Simulation summary

compound  symmetry  system  functional  remark  result
hydroxylated m-ZrO2(-111), bridging OH coverage 4.5 nm⁻²  -  reaction O-H* + HfCp2Me2 → O-Hf(C5H5)Me2* + CpH (HfCp2Me2 = bis(cyclopentadienyl)dimethylhafnium), surface cell area 1.33 nm²  r²SCAN+rVV10  not checked against measurements  ΔE, separated reactants → adsorbed products -1.15 eV; net reaction energy with reactants and products at infinite separation -0.53 eV; reaction energy between isolated reactants and isolated products, surface annealed -0.70 eV; gaseous product desorption energy 0.62 eV
gas-phase reaction Hf(CH3)2Cp2 + SiH(OSiH3)3 → Hf(Si(OSiH3)3)(CH3)2Cp + CpH  -  second reactant: a molecular model of a hydride; surface modeled: silica  ωB97M-V//ωB97X-D3(BJ)  -  Eckart transmission coefficient for the highest-energy transition state at 100 °C 1; Eckart transmission coefficient for the highest-energy transition state at 200 °C 1; Eckart transmission coefficient for the highest-energy transition state at 300 °C 1; Eckart transmission coefficient for the highest-energy transition state at 400 °C 1
amorphous InGaZnO4 (cooled at 3 K/ps)  -  In atom (neighbours O at 2.05, 2.13, 2.14, 2.17 and 2.41 Å; nearest metal Ga at 3.05 Å; 3.35 Å from the defect) at interstitial H (charge 0; as H on metal; nearest metals Zn at 1.8 Å, Ga at 2.7 Å, Zn at 2.8 Å, Ga at 3.1 Å and Ga at 3.2 Å)  LAK on r²SCAN geometries  a learned potential made the glass; this form is never the stable one in HSE06  integrated s spin density within the atom's PAW sphere -0.001 electrons; p component of the local spin magnetization in the PAW sphere -0.001 electrons; d-orbital spin population in the atom's PAW sphere 0.000 electrons
an isolated pair of neutral O and Ca atoms  -  lowest electronic state found, head-on collision, by centre-of-mass energy  scalar-relativistic ωB97M-V  not checked against measurements  turning-point distance for a collision energy of 1 eV 1.342 Å; turning-point distance for a collision energy of 3 eV 1.282 Å; turning-point distance for a collision energy of 10 eV 1.142 Å; turning-point distance for a collision energy of 30 eV 0.955 Å; turning-point distance for a collision energy of 100 eV 0.745 Å; turning-point distance for a collision energy of 300 eV 0.561 Å
zinc-blende indium monoarsenide  F-43m  Ge at the As position (Ge_As), -1 charge state, 1 × 10²⁰ defects per cm³, excluding phonon scattering by free carriers  PBEsol (partly with r²SCAN force constants) + T-matrix and Boltzmann transport  the same calculation in r2SCAN missed its lab check on dopants that give free carriers; the change in the bonds probably reaches beyond the atoms calculated; the host's gap nearly or wholly closes in this functional  mean rate of pure mass-difference scattering of phonons by defects at 0.5 THz 3.1e-05 ns⁻¹; mean rate of pure mass-difference scattering of phonons by defects at 1 THz 0.00092 ns⁻¹; mean rate of pure mass-difference scattering of phonons by defects at 1.5 THz 0.014 ns⁻¹; mean rate of pure mass-difference scattering of phonons by defects at 2 THz 0.0087 ns⁻¹
*ScI2 → *ScI + *I on the Al/Sc-terminated Al3Sc(111) facet  -  -  harmonic transition-state theory on RPBE//rev-vdW-DF2  -  log10(k_f/s⁻¹) at 200 °C 3.6; log10(k_f/s⁻¹) at 300 °C 5.2; log10(k_f/s⁻¹) at 400 °C 6.2; log10(k_rev/s⁻¹) at 300 °C, per site at unit coverages 12.0
Ni solute at the (11-22)[1-100] symmetrical tilt grain boundary in hcp Ru  -  site of lowest segregation energy, one solute atom per 0.95 nm²  r2SCAN meta-GGA  -  solute-to-nearest-Ru distance for the Ni solute 2.50 Å; Bader charge of solute Ni 0.01 e; nickel solute atomic volume from Voronoi analysis 13.5 Å3
In2O3 with an amorphous structure  -  In atom (bonded to 5 O; 3.94 Å from the defect) at interstitial H (charge -1; as a hydroxyl; nearest metals In at 2.6 Å, In at 2.7 Å, In at 2.7 Å, In at 3.2 Å and In at 3.2 Å)  HSE06 on r²SCAN geometries  such values missed their lab check, which had only other elements; a learned potential made the glass; it may ionize in a larger cell; metals trap two of the electrons, and in HSE06 such forms are almost never as stable as charge +1; includes a lasting rearrangement of the glass  ¹¹⁵In quadrupolar coupling constant C_Q 294 MHz